Relaxed structures from a DFT study of interstitial Na at the perfect screw dislocation in Ge (Fd-3m)

They can include metastable forms and reference structures, such as a clean host or a free molecule. Learned potentials proposed many of the starting structures, and made any amorphous part.

The defect in the dipole's cell (Ge576Na, charge +1), relaxed in r2SCAN:
577
Lattice="21.2816 -19.7002 2.0054 20.7081 19.7002 -2.014 0 0 16.0607" pbc="T T T"
Ge 30.164 10.259 -0.999
Ge 27.831 9.484 -0.77
Ge 13.868 6.902 -0.658
Ge 13.872 9.36 -0.724
Ge 25.514 6.194 -0.56
Ge 16.189 10.202 -0.583
Ge 23.172 10.287 -0.564
Ge 25.485 13.592 -0.604
Ge 18.552 6.137 -0.487
Ge 20.865 6.983 -0.476
Ge 20.855 9.442 -0.521
Ge 16.189 12.662 -0.549
Ge 23.165 12.749 -0.513
Ge 18.503 13.505 -0.472
Ge 18.586 3.68 -0.341
Ge 18.48 15.962 -0.336
Ge 20.784 16.821 -0.313
Ge 20.721 19.276 -0.057
Ge 16.448 0.38 -0.032
Ge 40.817 0.401 0
Ge 14.19 -0.473 0.05
Ge 5.839 0.473 0.084
Ge 30.068 0.542 0.293
Ge 25.75 -3.664 0.411
Ge 14.116 -2.936 0.375
Ge 5.717 2.921 0.373
Ge 36.119 3.592 0.379
Ge 33.769 2.594 0.48
Ge 28.069 -2.821 0.556
Ge 8.05 3.671 0.629
Ge 11.825 -6.291 0.749
Ge 11.836 -3.871 0.67
Ge 8.049 6.15 0.732
Na 33.713 5.218 0.777
Ge 30.462 -6.975 0.871
Ge 31.32 6.99 0.893
Ge 10.361 9.418 1.011
Ge 31.353 9.449 0.958
Ge 9.47 -6.979 1.086
Ge 10.362 6.951 1.091
Ge 32.776 -6.175 1.229
Ge 28.977 6.276 1.223
Ge 12.697 10.19 1.237
Ge 32.773 -3.696 1.333
Ge 28.979 3.855 1.295
Ge 26.672 10.293 1.29
Ge 26.672 12.761 1.35
Ge 7.063 -2.772 1.44
Ge 12.754 2.799 1.405
Ge 15.051 6.106 1.399
Ge 17.362 9.399 1.442
Ge 24.346 9.473 1.425
Ge 15.015 13.473 1.448
Ge 22.037 6.167 1.539
Ge 17.37 6.941 1.493
Ge 24.351 7.013 1.459
Ge 19.678 10.243 1.485
Ge 19.669 12.7 1.53
Ge 21.982 13.546 1.52
Ge 4.749 -3.64 1.564
Ge 35.111 -2.961 1.592
Ge 26.699 2.917 1.588
Ge 15.071 3.645 1.551
Ge 10.755 -0.565 1.674
Ge 19.759 2.857 1.702
Ge 22.064 3.708 1.678
Ge 21.951 16.003 1.663
Ge 34.996 -0.515 1.889
Ge 26.63 0.453 1.912
Ge 17.541 -0.452 2.037
Ge 24.372 -0.398 1.994
Ge 2.294 0.439 1.986
Ge 12.972 0.371 1.965
Ge 19.842 0.404 1.983
Ge 37.31 0.364 1.982
Ge 6.975 -0.338 2.115
Ge 20.049 -16.844 2.271
Ge 22.353 -15.985 2.295
Ge 22.237 -3.695 2.304
Ge 17.596 -2.908 2.279
Ge 24.542 -2.843 2.348
Ge 22.33 -13.526 2.432
Ge 19.962 -6.99 2.44
Ge 15.288 -3.751 2.385
Ge 37.269 2.812 2.359
Ge 4.548 3.741 2.387
Ge 17.763 -12.726 2.468
Ge 24.643 -12.684 2.51
Ge 17.662 -10.271 2.528
Ge 24.638 -10.223 2.545
Ge 19.983 -9.447 2.484
Ge 15.303 -6.208 2.525
Ge 22.276 -6.151 2.45
Ge 15.469 -13.557 2.558
Ge 26.956 -6.922 2.621
Ge 10.625 -2.889 2.616
Ge 12.983 -9.489 2.737
Ge 26.954 -9.38 2.686
Ge 12.988 -7.037 2.744
Ge 29.309 -3.656 2.694
Ge 32.486 3.61 2.748
Ge 29.295 -6.129 2.814
Ge 9.202 3.008 2.763
Ge 30.088 0.582 2.937
Ge 32.479 6.167 2.932
Ge 9.104 0.598 3.048
Ge 30.164 10.277 3.024
Ge 33.982 -7.057 3.235
Ge 8.295 -6.125 3.165
Ge 30.142 2.99 3.24
Ge 11.55 6.113 3.17
Ge 8.314 -3.651 3.284
Ge 11.554 3.643 3.315
Ge 27.829 7.025 3.294
Ge 13.865 9.396 3.299
Ge 27.837 9.485 3.279
Ge 31.619 -2.896 3.361
Ge 13.873 6.931 3.364
Ge 16.191 10.209 3.434
Ge 23.169 10.278 3.448
Ge 25.481 13.58 3.397
Ge 18.545 6.129 3.525
Ge 25.511 6.2 3.466
Ge 20.86 6.976 3.534
Ge 20.852 9.435 3.49
Ge 16.183 12.667 3.468
Ge 23.164 12.738 3.498
Ge 18.497 13.513 3.546
Ge 36.288 -3.771 3.596
Ge 3.545 -2.837 3.632
Ge 16.263 2.818 3.618
Ge 25.536 3.742 3.592
Ge 38.593 -2.919 3.694
Ge 23.232 2.892 3.709
Ge 18.574 3.67 3.669
Ge 18.474 15.972 3.684
Ge 20.778 16.825 3.707
Ge 38.541 -0.461 3.936
Ge 27.959 -0.352 3.867
Ge 3.381 -0.393 3.984
Ge 21.004 -0.42 4.023
Ge 16.309 0.372 3.99
Ge 23.286 0.439 3.991
Ge 33.963 0.356 4.016
Ge 40.84 0.4 3.987
Ge 20.698 19.279 3.986
Ge 13.99 -0.488 4.1
Ge 5.638 0.46 4.066
Ge 23.527 -16.809 4.275
Ge 18.873 -16.032 4.316
Ge 18.766 -3.726 4.304
Ge 21.072 -2.874 4.28
Ge 31.745 -0.574 4.309
Ge 18.796 -6.183 4.442
Ge 25.74 -3.643 4.423
Ge 14.113 -2.936 4.389
Ge 5.715 2.923 4.39
Ge 36.068 3.644 4.426
Ge 18.859 -13.572 4.479
Ge 25.813 -13.502 4.52
Ge 21.17 -12.718 4.456
Ge 21.147 -10.257 4.496
Ge 23.466 -9.415 4.537
Ge 16.48 -7.017 4.521
Ge 23.455 -6.953 4.485
Ge 28.056 -2.784 4.542
Ge 16.491 -9.474 4.56
Ge 25.775 -6.11 4.582
Ge 11.779 -3.682 4.647
Ge 33.756 2.781 4.606
Ge 14.194 -12.733 4.685
Ge 28.133 -12.687 4.695
Ge 14.167 -10.289 4.705
Ge 28.132 -10.23 4.71
Ge 7.994 3.86 4.685
Ge 11.779 -6.161 4.752
Ge 8.004 6.28 4.763
Ge 30.467 -6.988 4.892
Ge 30.46 -9.448 4.965
Ge 31.301 7.001 4.972
Ge 10.366 9.427 5.027
Ge 31.346 9.461 4.98
Ge 9.463 -6.957 5.114
Ge 10.358 6.967 5.1
Ge 32.822 -6.301 5.228
Ge 32.831 -3.881 5.306
Ge 29.003 6.151 5.262
Ge 12.694 10.209 5.282
Ge 26.652 10.32 5.305
Ge 7.074 -2.814 5.42
Ge 29.019 3.672 5.373
Ge 15.05 6.089 5.411
Ge 24.338 9.473 5.442
Ge 26.654 12.775 5.37
Ge 12.764 2.76 5.452
Ge 17.369 6.934 5.508
Ge 24.34 7.013 5.477
Ge 17.363 9.395 5.456
Ge 19.681 10.24 5.498
Ge 19.674 12.7 5.54
Ge 15.017 13.478 5.471
Ge 21.989 13.549 5.53
Ge 4.756 -3.66 5.564
Ge 35.112 -2.949 5.601
Ge 26.692 2.918 5.613
Ge 15.08 3.623 5.57
Ge 22.027 6.171 5.553
Ge 9.073 0.552 5.688
Ge 19.751 2.858 5.713
Ge 22.056 3.713 5.69
Ge 21.963 16.009 5.673
Ge 35.191 -0.487 5.925
Ge 26.828 0.469 5.896
Ge 17.535 -0.455 6.002
Ge 6.858 -0.386 5.978
Ge 24.509 -0.391 6.005
Ge 19.818 0.404 5.971
Ge 37.446 0.372 6.003
Ge 12.855 0.327 6.129
Ge 2.29 0.436 6.054
Ge 20.055 -16.847 6.284
Ge 22.359 -15.994 6.306
Ge 22.246 -3.688 6.324
Ge 17.588 -2.908 6.286
Ge 15.283 -3.755 6.403
Ge 24.558 -2.837 6.375
Ge 37.282 2.817 6.356
Ge 4.545 3.741 6.399
Ge 22.34 -13.535 6.451
Ge 17.673 -12.749 6.503
Ge 24.652 -12.69 6.527
Ge 19.976 -9.45 6.504
Ge 19.963 -6.991 6.46
Ge 15.302 -6.212 6.533
Ge 22.279 -6.147 6.468
Ge 15.359 -13.595 6.627
Ge 17.658 -10.289 6.551
Ge 24.637 -10.232 6.56
Ge 26.951 -6.952 6.629
Ge 9.204 2.875 6.63
Ge 12.977 -9.477 6.736
Ge 26.962 -9.417 6.694
Ge 12.977 -7.02 6.712
Ge 29.269 -3.664 6.678
Ge 32.5 3.636 6.724
Ge 29.274 -6.135 6.822
Ge 10.626 -3.017 6.78
Ge 31.718 -0.618 6.948
Ge 32.529 6.111 6.851
Ge 30.159 10.273 7.044
Ge 10.726 -0.609 7.064
Ge 8.274 -6.119 7.193
Ge 31.622 -3.029 7.228
Ge 11.531 6.108 7.177
Ge 33.977 -7.035 7.301
Ge 8.274 -3.651 7.334
Ge 11.513 3.635 7.298
Ge 27.812 7.037 7.267
Ge 13.873 9.359 7.306
Ge 27.828 9.488 7.264
Ge 30.191 2.872 7.389
Ge 13.868 6.902 7.371
Ge 16.19 10.201 7.447
Ge 25.484 13.593 7.426
Ge 18.55 6.137 7.543
Ge 25.506 6.195 7.476
Ge 20.854 9.442 7.509
Ge 23.171 10.288 7.466
Ge 16.19 12.66 7.479
Ge 23.165 12.749 7.517
Ge 36.282 -3.766 7.602
Ge 3.567 -2.84 7.636
Ge 16.281 2.826 7.645
Ge 25.523 3.738 7.617
Ge 20.863 6.983 7.553
Ge 18.503 13.504 7.557
Ge 38.585 -2.914 7.719
Ge 23.219 2.891 7.717
Ge 18.586 3.68 7.689
Ge 18.481 15.963 7.691
Ge 20.785 16.82 7.716
Ge 33.85 0.317 7.872
Ge 38.536 -0.46 7.999
Ge 3.523 -0.392 8.005
Ge 20.978 -0.422 8.011
Ge 27.847 -0.391 8.03
Ge 16.448 0.381 7.999
Ge 23.279 0.434 7.957
Ge 40.816 0.403 8.03
Ge 20.723 19.275 7.97
Ge 14.19 -0.471 8.081
Ge 5.84 0.473 8.113
Ge 23.52 -16.807 8.301
Ge 18.878 -16.022 8.325
Ge 18.756 -3.724 8.316
Ge 21.062 -2.875 8.291
Ge 30.065 0.545 8.321
Ge 25.75 -3.665 8.442
Ge 14.116 -2.934 8.406
Ge 5.719 2.921 8.402
Ge 36.075 3.624 8.425
Ge 18.853 -13.565 8.477
Ge 25.816 -13.502 8.546
Ge 21.164 -12.718 8.463
Ge 21.149 -10.26 8.509
Ge 16.467 -7.025 8.537
Ge 23.453 -6.96 8.5
Ge 18.783 -6.184 8.456
Ge 16.476 -9.484 8.573
Ge 23.465 -9.419 8.551
Ge 25.773 -6.126 8.594
Ge 28.068 -2.819 8.587
Ge 33.763 2.752 8.556
Ge 14.15 -12.766 8.659
Ge 14.148 -10.298 8.714
Ge 11.835 -3.867 8.703
Ge 8.051 3.671 8.659
Ge 28.128 -12.665 8.763
Ge 28.128 -10.212 8.756
Ge 11.823 -6.285 8.785
Ge 8.05 6.149 8.762
Ge 30.463 -6.974 8.901
Ge 31.339 6.979 8.907
Ge 30.465 -9.441 8.982
Ge 10.361 9.418 9.04
Ge 31.355 9.441 8.987
Ge 9.467 -6.969 9.124
Ge 10.364 6.951 9.121
Ge 28.987 6.278 9.25
Ge 32.777 -6.174 9.258
Ge 28.978 3.858 9.331
Ge 12.698 10.189 9.266
Ge 26.668 10.296 9.322
Ge 32.777 -3.695 9.359
Ge 12.754 2.8 9.435
Ge 15.05 6.107 9.429
Ge 26.67 12.764 9.381
Ge 7.062 -2.77 9.47
Ge 17.37 6.941 9.524
Ge 24.341 7.015 9.491
Ge 17.362 9.399 9.472
Ge 24.343 9.475 9.457
Ge 19.678 10.243 9.516
Ge 15.015 13.473 9.473
Ge 4.749 -3.639 9.594
Ge 35.11 -2.948 9.614
Ge 26.7 2.918 9.622
Ge 15.071 3.645 9.581
Ge 22.031 6.167 9.57
Ge 19.669 12.701 9.56
Ge 21.981 13.546 9.55
Ge 10.755 -0.563 9.705
Ge 19.756 2.856 9.734
Ge 22.061 3.708 9.711
Ge 21.951 16.003 9.693
Ge 34.99 -0.499 9.897
Ge 26.629 0.454 9.945
Ge 24.372 -0.399 10.026
Ge 2.296 0.438 10.016
Ge 12.972 0.372 9.996
Ge 19.841 0.403 10.014
Ge 37.307 0.37 10.009
Ge 17.54 -0.453 10.068
Ge 6.974 -0.336 10.145
Ge 20.046 -16.842 10.3
Ge 22.351 -15.984 10.324
Ge 22.235 -3.699 10.335
Ge 17.595 -2.909 10.31
Ge 15.287 -3.752 10.415
Ge 24.54 -2.845 10.379
Ge 37.265 2.819 10.375
Ge 4.549 3.741 10.415
Ge 22.329 -13.526 10.463
Ge 17.662 -12.763 10.505
Ge 24.642 -12.684 10.541
Ge 19.969 -9.459 10.515
Ge 19.956 -7 10.47
Ge 22.27 -6.156 10.48
Ge 15.342 -13.608 10.603
Ge 17.652 -10.302 10.56
Ge 24.637 -10.224 10.575
Ge 15.301 -6.209 10.556
Ge 10.624 -2.886 10.648
Ge 26.953 -9.381 10.716
Ge 26.956 -6.923 10.651
Ge 29.308 -3.658 10.722
Ge 32.541 3.633 10.684
Ge 12.983 -9.489 10.771
Ge 12.988 -7.039 10.775
Ge 29.294 -6.131 10.844
Ge 9.202 3.009 10.794
Ge 32.551 6.104 10.809
Ge 30.093 0.59 10.959
Ge 30.164 10.283 11.045
Ge 9.103 0.6 11.078
Ge 8.291 -6.116 11.198
Ge 30.192 2.999 11.246
Ge 11.551 6.114 11.201
Ge 33.983 -7.059 11.263
Ge 8.312 -3.644 11.317
Ge 11.554 3.643 11.346
Ge 27.822 7.025 11.313
Ge 13.865 9.397 11.329
Ge 27.837 9.485 11.307
Ge 31.619 -2.903 11.386
Ge 13.873 6.931 11.395
Ge 25.48 13.581 11.429
Ge 25.506 6.2 11.492
Ge 20.851 9.435 11.521
Ge 16.19 10.211 11.464
Ge 23.167 10.28 11.48
Ge 16.182 12.669 11.496
Ge 23.163 12.739 11.529
Ge 36.289 -3.772 11.612
Ge 16.262 2.818 11.649
Ge 25.533 3.743 11.623
Ge 18.543 6.129 11.556
Ge 20.857 6.976 11.566
Ge 18.496 13.513 11.575
Ge 38.593 -2.92 11.721
Ge 3.545 -2.837 11.662
Ge 23.23 2.891 11.74
Ge 18.573 3.67 11.701
Ge 18.473 15.973 11.712
Ge 20.777 16.825 11.737
Ge 27.966 -0.347 11.895
Ge 38.544 -0.462 11.956
Ge 3.381 -0.393 12.014
Ge 16.309 0.372 12.02
Ge 23.285 0.438 12.022
Ge 33.967 0.353 12.029
Ge 40.843 0.398 12.015
Ge 20.698 19.278 12.015
Ge 13.99 -0.488 12.13
Ge 21.003 -0.422 12.053
Ge 5.638 0.46 12.096
Ge 23.528 -16.809 12.302
Ge 18.869 -16.028 12.343
Ge 18.764 -3.73 12.334
Ge 21.07 -2.877 12.31
Ge 31.749 -0.58 12.321
Ge 14.113 -2.936 12.42
Ge 5.715 2.923 12.42
Ge 36.075 3.641 12.446
Ge 18.842 -13.568 12.487
Ge 25.815 -13.503 12.549
Ge 21.158 -12.719 12.48
Ge 21.145 -10.259 12.524
Ge 16.477 -7.026 12.55
Ge 23.454 -6.954 12.514
Ge 18.791 -6.188 12.471
Ge 25.741 -3.643 12.453
Ge 16.482 -9.486 12.582
Ge 23.464 -9.416 12.566
Ge 25.774 -6.11 12.611
Ge 28.058 -2.782 12.57
Ge 33.761 2.782 12.577
Ge 14.17 -12.782 12.654
Ge 28.134 -12.688 12.724
Ge 14.166 -10.326 12.723
Ge 28.131 -10.231 12.739
Ge 11.779 -3.682 12.677
Ge 7.994 3.86 12.716
Ge 11.779 -6.16 12.781
Ge 8.004 6.28 12.794
Ge 31.293 6.989 12.818
Ge 30.466 -6.99 12.921
Ge 30.46 -9.45 12.995
Ge 31.35 9.449 12.988
Ge 9.461 -6.953 13.142
Ge 10.358 6.966 13.131
Ge 10.366 9.427 13.057
Ge 32.822 -6.306 13.257
Ge 32.83 -3.888 13.332
Ge 29.009 6.146 13.269
Ge 12.694 10.208 13.313
Ge 26.653 10.319 13.333
Ge 29.036 3.667 13.377
Ge 15.049 6.09 13.442
Ge 26.655 12.774 13.4
Ge 7.072 -2.812 13.453
Ge 12.764 2.76 13.483
Ge 17.368 6.935 13.54
Ge 24.34 7.014 13.507
Ge 17.362 9.397 13.487
Ge 24.339 9.473 13.472
Ge 19.68 10.241 13.529
Ge 15.016 13.477 13.501
Ge 4.755 -3.659 13.595
Ge 35.115 -2.966 13.621
Ge 26.702 2.918 13.636
Ge 15.08 3.623 13.601
Ge 22.027 6.171 13.583
Ge 19.673 12.701 13.571
Ge 21.988 13.55 13.562
Ge 9.073 0.552 13.719
Ge 19.75 2.858 13.744
Ge 22.055 3.713 13.72
Ge 21.961 16.01 13.704
Ge 35.205 -0.509 13.921
Ge 26.831 0.47 13.924
Ge 17.535 -0.456 14.032
Ge 6.857 -0.385 14.01
Ge 24.512 -0.391 14.034
Ge 19.817 0.403 14.001
Ge 37.455 0.361 14.028
Ge 2.29 0.436 14.085
Ge 12.854 0.326 14.16
Ge 20.059 -16.848 14.304
Ge 22.362 -15.994 14.333
Ge 17.587 -2.91 14.315
Ge 15.282 -3.757 14.433
Ge 22.247 -3.688 14.354
Ge 24.559 -2.837 14.405
Ge 37.302 2.807 14.362
Ge 4.545 3.741 14.43
Ge 22.341 -13.535 14.469
Ge 17.668 -12.75 14.517
Ge 19.975 -9.45 14.532
Ge 19.963 -6.991 14.489
Ge 22.279 -6.147 14.498
Ge 15.353 -13.597 14.616
Ge 24.652 -12.691 14.553
Ge 17.657 -10.291 14.574
Ge 24.636 -10.233 14.588
Ge 15.301 -6.215 14.561
Ge 12.98 -9.489 14.748
Ge 26.961 -9.419 14.723
Ge 12.978 -7.028 14.737
Ge 26.949 -6.955 14.658
Ge 29.264 -3.673 14.706
Ge 9.203 2.875 14.66
Ge 32.499 3.594 14.698
Ge 32.455 6.148 14.73
Ge 10.626 -3.018 14.81
Ge 29.272 -6.141 14.851
Ge 31.694 -0.641 14.957
Ge 10.725 -0.609 15.094
Ge 8.274 -6.12 15.222
Ge 11.53 6.108 15.208
Ge 33.976 -7.035 15.332
Ge 31.616 -3.047 15.256
Ge 11.513 3.635 15.329
Ge 27.824 7.034 15.285
Ge 8.275 -3.652 15.364
Ge 30.188 2.863 15.407
Ge 36.282 -3.768 15.633
Ge 25.529 3.738 15.64
Ge 38.585 -2.917 15.749
Ge 3.566 -2.84 15.668
Ge 16.281 2.826 15.675
Ge 23.223 2.892 15.745
Ge 33.855 0.197 15.881
Ge 38.537 -0.464 16.031
Ge 3.522 -0.392 16.037
Ge 20.979 -0.421 16.04
Ge 23.28 0.435 15.986
Ge 27.849 -0.393 16.058
Ge 23.52 -16.807 16.33
Ge 18.757 -3.723 16.345
Ge 21.063 -2.874 16.321
Ge 18.893 -16.026 16.35
Ge 18.872 -13.567 16.478
Ge 21.178 -12.716 16.485
Ge 21.151 -10.258 16.535
Ge 23.454 -6.959 16.53
Ge 18.785 -6.182 16.485
Ge 25.815 -13.502 16.575
Ge 16.479 -9.481 16.595
Ge 23.467 -9.417 16.58
Ge 16.468 -7.022 16.566
Ge 25.774 -6.126 16.624
Ge 14.164 -12.758 16.654
Ge 14.149 -10.291 16.737
Ge 28.127 -12.665 16.793
Ge 28.127 -10.212 16.786
Ge 30.464 -9.441 17.012
